r2SCAN+D4 gives P3O4F5 in Cmc21, orthorhombic a calculated band gap of 5.63 eV.